Simulation summary

Crystal & Space group & System & Method & Remark & Result \\
\hline
InAl7N8 & Cm & point defect Na(In), an ordered alloy & HSE06 hybrid DFT & a charge may not be stable & 0–0 transition energy for electron capture starting from charge state -1 2.62 eV; reorganisation energy λ for electron capture by a centre of charge -1 0.79 eV; average vibrational quantum for electron capture by a centre of charge -1 73 meV; lower bound on the electron–phonon coupling strength (Huang–Rhys S) for electron capture at defect charge -1 10.7; classical barrier height Eb for radiationless electron capture at defect charge -1 1.07 eV; emission peak energy for radiative electron capture in charge state -1 1.84 eV \\
bixbyite indium oxide & - & point defect Ru(i) & DD-RSH-CAM & a lower state may be missing; this method missed its lab check on levels & 0–0 transition energy for electron capture starting from charge state +4 2.09 eV; reorganisation energy λ for electron capture by a centre of charge +4 0.92 eV; average vibrational quantum for electron capture by a centre of charge +4 64 meV; lower bound on the electron–phonon coupling strength (Huang–Rhys S) for electron capture at defect charge +4 14.4; classical barrier height Eb for radiationless electron capture at defect charge +4 0.37 eV; emission peak energy for radiative electron capture in charge state +4 1.17 eV \\
diamond-cubic Ge & Fd-3m & H on Ge's site & DD-RSH-CAM & an unsure finite-size correction; may be too deep; a charge may not be stable; this method missed its lab check on levels & zero-phonon energy for hole capture at a centre of charge -2 0.37 eV; Franck-Condon shift dFC for capture of a hole by a center of charge -2 0.09 eV; mean phonon energy Eph for capture of a hole by the -2 charge state 27 meV; Huang–Rhys factor (lower bound) for hole capture in the -2 charge state 3.3; classical activation energy for non-radiative capture of a hole by the defect with charge -2 0.23 eV; luminescence band maximum for radiative capture of a hole by the defect with charge -2 0.28 eV \\
α-alumina & R-3c & point defect Cr(i) & r2SCAN with HSE06 band edges & a lower state may be missing; the guest may have taken a host atom's site; an unsure finite-size correction & 0–0 transition energy for electron capture starting from charge state +3 4.24 eV; reorganisation energy λ for electron capture by a centre of charge +3 2.49 eV; PL band width W(300 K) for electron capture by the +3 state 0.95 eV \\
α-AlF3 & R-3c & interstitial Cl & HSE06 hybrid DFT & a lower state may be missing; the guest may have taken a host atom's site; this method missed its lab check on levels & 0–0 transition energy for electron capture starting from charge state 0 5.28 eV; reorganisation energy λ for electron capture by a centre of charge 0 2.15 eV; emission peak energy for radiative electron capture in charge state 0 3.12 eV; PL band width W(300 K) for electron capture by the 0 state 0.93 eV \\
ferroelectric LiTaO3 & R3c & H on O's site & HSE06 hybrid DFT & this method missed its lab check on levels & zero-phonon energy for hole capture at a centre of charge 0 5.00 eV; Franck-Condon shift dFC for capture of a hole by a center of charge 0 0.97 eV; mean phonon energy Eph for capture of a hole by the 0 charge state 90 meV; Huang–Rhys factor (lower bound) for hole capture in the 0 charge state 10.7; classical activation energy for non-radiative capture of a hole by the defect with charge 0 4.19 eV; luminescence band maximum for radiative capture of a hole by the defect with charge 0 4.03 eV \\
magnesium aluminate spinel & - & point defect N(i) & r2SCAN with HSE06 band edges & a lower state may be missing & zero-phonon energy for hole capture at a centre of charge -1 3.82 eV; Franck-Condon shift dFC for capture of a hole by a center of charge -1 1.52 eV; mean phonon energy Eph for capture of a hole by the -1 charge state 78 meV; Huang–Rhys factor (lower bound) for hole capture in the -1 charge state 19.4; classical activation energy for non-radiative capture of a hole by the defect with charge -1 0.87 eV; FWHM at room temperature of the luminescence from hole capture by a centre of charge -1 0.85 eV \\
monoclinic hafnium oxide & P21/c & point defect Pd(i) & DD-RSH-CAM & a lower state may be missing; this method missed its lab check on levels & zero-phonon energy for hole capture at a centre of charge +1 3.53 eV; Franck-Condon shift dFC for capture of a hole by a center of charge +1 1.50 eV; mean phonon energy Eph for capture of a hole by the +1 charge state 60 meV; Huang–Rhys factor (lower bound) for hole capture in the +1 charge state 25.0; classical activation energy for non-radiative capture of a hole by the defect with charge +1 0.69 eV; luminescence band maximum for radiative capture of a hole by the defect with charge +1 2.03 eV \\
YAl3N4 & Cm & point defect Ti(Y), an ordered alloy & r2SCAN with HSE06 band edges + a polaron self-interaction correction & this method missed its lab check on levels & zero-phonon energy for hole capture at a centre of charge 0 2.96 eV; Franck-Condon shift dFC for capture of a hole by a center of charge 0 0.65 eV; mean phonon energy Eph for capture of a hole by the 0 charge state 86 meV; Huang–Rhys factor (lower bound) for hole capture in the 0 charge state 7.5; classical activation energy for non-radiative capture of a hole by the defect with charge 0 2.08 eV; FWHM at room temperature of the luminescence from hole capture by a centre of charge 0 0.57 eV \\
α-quartz SiO2 & P3221 & interstitial F & r2SCAN with HSE06 band edges & a lower state may be missing & 0–0 transition energy for electron capture starting from charge state 0 5.63 eV; reorganisation energy λ for electron capture by a centre of charge 0 0.99 eV; average vibrational quantum for electron capture by a centre of charge 0 106 meV; classical barrier height Eb for radiationless electron capture at defect charge 0 5.42 eV; PL band width W(300 K) for electron capture by the 0 state 0.78 eV \\
HZO & P-1 & point defect As(O), an ordered alloy, on the 2i site with 1 Hf + 2 Zr + 1 O neighbours at a mean 2.20 Å & r2SCAN with HSE06 band edges & this method missed its lab check on levels & zero-phonon energy for hole capture at a centre of charge -1 3.35 eV; Franck-Condon shift dFC for capture of a hole by a center of charge -1 0.96 eV; mean phonon energy Eph for capture of a hole by the -1 charge state 55 meV; Huang–Rhys factor (lower bound) for hole capture in the -1 charge state 17.5; classical activation energy for non-radiative capture of a hole by the defect with charge -1 1.50 eV; FWHM at room temperature of the luminescence from hole capture by a centre of charge -1 0.61 eV \\
2H-tungsten diselenide & - & point defect Au(W) & r2SCAN+rVV10 with HSE06 band edges & - & zero-phonon energy for hole capture at a centre of charge -1 0.89 eV; Franck-Condon shift dFC for capture of a hole by a center of charge -1 0.06 eV; FWHM at room temperature of the luminescence from hole capture by a centre of charge -1 0.13 eV \\
3R-molybdenum disulfide & R3m & point defect Sn(Mo) & r2SCAN+rVV10 with HSE06 band edges & - & zero-phonon energy for hole capture at a centre of charge -2 0.92 eV; Franck-Condon shift dFC for capture of a hole by a center of charge -2 0.03 eV; FWHM at room temperature of the luminescence from hole capture by a centre of charge -2 0.09 eV \\
sinoite (disilicon dinitride oxide) & - & point defect P(N) & DD-RSH-CAM & - & 0–0 transition energy for electron capture starting from charge state +1 6.30 eV; reorganisation energy λ for electron capture by a centre of charge +1 1.11 eV; average vibrational quantum for electron capture by a centre of charge +1 77 meV; lower bound on the electron–phonon coupling strength (Huang–Rhys S) for electron capture at defect charge +1 14.4; classical barrier height Eb for radiationless electron capture at defect charge +1 6.04 eV; emission peak energy for radiative electron capture in charge state +1 5.18 eV \\
2H-aluminum nitride & - & point defect Mo(i) & HSE06 hybrid DFT & a lower state may be missing; this method missed its lab check on levels & 0–0 transition energy for electron capture starting from charge state +2 2.89 eV; reorganisation energy λ for electron capture by a centre of charge +2 0.61 eV; average vibrational quantum for electron capture by a centre of charge +2 93 meV; classical barrier height Eb for radiationless electron capture at defect charge +2 2.15 eV; emission peak energy for radiative electron capture in charge state +2 2.28 eV; PL band width W(300 K) for electron capture by the +2 state 0.58 eV \\
h-boron nitride & - & point defect Br(N) & DD-RSH-CAM & - & 0–0 transition energy for electron capture starting from charge state +1 3.50 eV; reorganisation energy λ for electron capture by a centre of charge +1 1.36 eV; average vibrational quantum for electron capture by a centre of charge +1 65 meV; lower bound on the electron–phonon coupling strength (Huang–Rhys S) for electron capture at defect charge +1 20.9; classical barrier height Eb for radiationless electron capture at defect charge +1 0.84 eV; emission peak energy for radiative electron capture in charge state +1 2.14 eV \\
fluorite calcium fluoride & - & point defect P(F) & r2SCAN with HSE06 band edges & - & 0–0 transition energy for electron capture starting from charge state +2 5.13 eV; reorganisation energy λ for electron capture by a centre of charge +2 3.19 eV; average vibrational quantum for electron capture by a centre of charge +2 45 meV; lower bound on the electron–phonon coupling strength (Huang–Rhys S) for electron capture at defect charge +2 71.2; classical barrier height Eb for radiationless electron capture at defect charge +2 0.29 eV; PL band width W(300 K) for electron capture by the +2 state 1.06 eV \\
ScAl7N8 & Cm & point defect Cr(Al), an ordered alloy, on the 2a site with 4 N neighbours at a mean 1.91 Å & r2SCAN with HSE06 band edges & this method missed its lab check on levels & zero-phonon energy for hole capture at a centre of charge 0 2.77 eV; Franck-Condon shift dFC for capture of a hole by a center of charge 0 0.73 eV; mean phonon energy Eph for capture of a hole by the 0 charge state 79 meV; Huang–Rhys factor (lower bound) for hole capture in the 0 charge state 9.3; classical activation energy for non-radiative capture of a hole by the defect with charge 0 1.41 eV; FWHM at room temperature of the luminescence from hole capture by a centre of charge 0 0.59 eV \\
cubic SrTiO3 & Pm-3m & Ru on Ti's site & DD-RSH-CAM & - & zero-phonon energy for hole capture at a centre of charge 0 2.35 eV; Franck-Condon shift dFC for capture of a hole by a center of charge 0 0.94 eV; mean phonon energy Eph for capture of a hole by the 0 charge state 87 meV; Huang–Rhys factor (lower bound) for hole capture in the 0 charge state 10.9; classical activation energy for non-radiative capture of a hole by the defect with charge 0 0.52 eV; luminescence band maximum for radiative capture of a hole by the defect with charge 0 1.40 eV \\
4H-silicon carbide & - & point defect Ni(C), on the 2a site with 4 Si neighbours at a mean 1.89 Å & DD-RSH-CAM & this method missed its lab check on levels & zero-phonon energy for hole capture at a centre of charge +1 1.72 eV; Franck-Condon shift dFC for capture of a hole by a center of charge +1 0.66 eV; mean phonon energy Eph for capture of a hole by the +1 charge state 56 meV; classical activation energy for non-radiative capture of a hole by the defect with charge +1 0.43 eV; luminescence band maximum for radiative capture of a hole by the defect with charge +1 1.06 eV; FWHM at room temperature of the luminescence from hole capture by a centre of charge +1 0.51 eV \\
zinc-blende GeSi & - & point defect Pd(Ge) & r2SCAN with HSE06 band edges & - & zero-phonon energy for hole capture at a centre of charge -1 0.70 eV \\
anatase (titanium dioxide) & - & point defect Cr(Ti) & HSE06 hybrid DFT & this method missed its lab check on levels & 0–0 transition energy for electron capture starting from charge state 0 1.87 eV; reorganisation energy λ for electron capture by a centre of charge 0 1.07 eV; average vibrational quantum for electron capture by a centre of charge 0 84 meV; lower bound on the electron–phonon coupling strength (Huang–Rhys S) for electron capture at defect charge 0 12.8; classical barrier height Eb for radiationless electron capture at defect charge 0 0.15 eV; emission peak energy for radiative electron capture in charge state 0 0.80 eV \\
1T-hafnium disulfide & - & point defect Ta(Hf) & HSE06 hybrid DFT & a charge may not be stable; this method missed its lab check on levels & zero-phonon energy for hole capture at a centre of charge 0 1.48 eV; Franck-Condon shift dFC for capture of a hole by a center of charge 0 0.32 eV; mean phonon energy Eph for capture of a hole by the 0 charge state 34 meV; Huang–Rhys factor (lower bound) for hole capture in the 0 charge state 9.4; classical activation energy for non-radiative capture of a hole by the defect with charge 0 1.04 eV; luminescence band maximum for radiative capture of a hole by the defect with charge 0 1.16 eV \\
cubic scandium oxide & - & point defect C(Sc), on the 24d site with 6 O neighbours at a mean 2.12 Å & r2SCAN with HSE06 band edges & this method missed its lab check on levels & zero-phonon energy for hole capture at a centre of charge -1 3.58 eV; Franck-Condon shift dFC for capture of a hole by a center of charge -1 1.51 eV; mean phonon energy Eph for capture of a hole by the -1 charge state 89 meV; classical activation energy for non-radiative capture of a hole by the defect with charge -1 0.70 eV; FWHM at room temperature of the luminescence from hole capture by a centre of charge -1 0.89 eV \\
2H-tungsten disulfide & P63/mmc & point defect Sb(W) & HSE06 hybrid DFT & this method missed its lab check on levels & 0–0 transition energy for electron capture starting from charge state 0 1.33 eV; reorganisation energy λ for electron capture by a centre of charge 0 0.05 eV; emission peak energy for radiative electron capture in charge state 0 1.28 eV; PL band width W(300 K) for electron capture by the 0 state 0.12 eV \\
α-silicon nitride & - & point defect B(Si), on the 6c site with 4 N neighbours at a mean 1.73 Å & DD-RSH-CAM & this method missed its lab check on levels & 0–0 transition energy for electron capture starting from charge state 0 5.64 eV; reorganisation energy λ for electron capture by a centre of charge 0 1.02 eV; average vibrational quantum for electron capture by a centre of charge 0 94 meV; lower bound on the electron–phonon coupling strength (Huang–Rhys S) for electron capture at defect charge 0 10.9; classical barrier height Eb for radiationless electron capture at defect charge 0 5.19 eV; emission peak energy for radiative electron capture in charge state 0 4.61 eV \\
CuAu-ordered GaAlAs2 & - & point defect Ir(Al), an ordered alloy & HSE06 hybrid DFT & a lower state may be missing & 0–0 transition energy for electron capture starting from charge state +1 1.19 eV; reorganisation energy λ for electron capture by a centre of charge +1 0.24 eV; average vibrational quantum for electron capture by a centre of charge +1 21 meV; lower bound on the electron–phonon coupling strength (Huang–Rhys S) for electron capture at defect charge +1 11.2; classical barrier height Eb for radiationless electron capture at defect charge +1 0.95 eV; emission peak energy for radiative electron capture in charge state +1 0.95 eV \\
ferroelectric lithium niobate & - & point defect B(Li) & HSE06 hybrid DFT & - & zero-phonon energy for hole capture at a centre of charge +1 4.29 eV; Franck-Condon shift dFC for capture of a hole by a center of charge +1 0.88 eV; mean phonon energy Eph for capture of a hole by the +1 charge state 91 meV; Huang–Rhys factor (lower bound) for hole capture in the +1 charge state 9.7; classical activation energy for non-radiative capture of a hole by the defect with charge +1 3.28 eV; luminescence band maximum for radiative capture of a hole by the defect with charge +1 3.40 eV \\
YAG (YAG) & Ia-3d & point defect S(O) & r2SCAN with HSE06 band edges & an unsure finite-size correction & 0–0 transition energy for electron capture starting from charge state +4 4.14 eV; reorganisation energy λ for electron capture by a centre of charge +4 2.64 eV; average vibrational quantum for electron capture by a centre of charge +4 64 meV; lower bound on the electron–phonon coupling strength (Huang–Rhys S) for electron capture at defect charge +4 41.5; classical barrier height Eb for radiationless electron capture at defect charge +4 0.21 eV; PL band width W(300 K) for electron capture by the +4 state 1.05 eV \\
aluminum antimonide & F-43m & point defect Co(i) & r2SCAN+rVV10 with HSE06 band edges & a lower state may be missing & zero-phonon energy for hole capture at a centre of charge 0 1.21 eV; Franck-Condon shift dFC for capture of a hole by a center of charge 0 0.08 eV; FWHM at room temperature of the luminescence from hole capture by a centre of charge 0 0.16 eV \\
B-Nb2O5 & C2/c & Mg on Nb's site & HSE06 hybrid DFT & a charge may not be stable & 0–0 transition energy for electron capture starting from charge state -2 2.73 eV; reorganisation energy λ for electron capture by a centre of charge -2 1.93 eV; average vibrational quantum for electron capture by a centre of charge -2 56 meV; lower bound on the electron–phonon coupling strength (Huang–Rhys S) for electron capture at defect charge -2 34.6; classical barrier height Eb for radiationless electron capture at defect charge -2 0.08 eV \\
cubic diamond (carbon) & - & point defect Si(i) & HSE06 hybrid DFT & a lower state may be missing; not converged with the cell's size; this method missed its lab check on levels & zero-phonon energy for hole capture at a centre of charge -1 2.93 eV; Franck-Condon shift dFC for capture of a hole by a center of charge -1 0.20 eV; mean phonon energy Eph for capture of a hole by the -1 charge state 133 meV; Huang–Rhys factor (lower bound) for hole capture in the -1 charge state 1.5; classical activation energy for non-radiative capture of a hole by the defect with charge -1 9.37 eV; luminescence band maximum for radiative capture of a hole by the defect with charge -1 2.74 eV \\